| crystal | case | method | remark | result |
|---|---|---|---|---|
| cobalt dioxide | freestanding sheet, parallel-stacked bilayer, O on top of O | rev-vdW-DF2 | - | magnetic moment 0.29 μB per atom |
| WSeTe | freestanding sheet, parallel-stacked bilayer, Te on top of Se | HSE06@PBE | doubtful | ionization potential (IP) 5.46 eV |